Computed values

r²SCAN+rVV10 gives the band of the bend of CH bonded to two C and Ru (mixed with the Si-O stretch of OH bonded to Ru and Si; the 5th highest in wavenumber of 5 such; 7 modes per cell) at the reacting site before the step O-Ru(C5H5)* + HCOOH → O-Ru(O2CH)* + CpH (earlier: RuCp2 binds at O-H and loses Cp as CpH) on Q³ α-cristobalite SiO₂(101) surface (4.9 SiOH nm⁻²) (lateral cell size 1.6 nm²) (remark: such values missed their lab check in r2SCAN+rVV10) a harmonic frequency ω of the band's lowest-frequency mode of 818 cm^-1 and a maximum harmonic wavenumber among the band's modes of 903 cm^-1.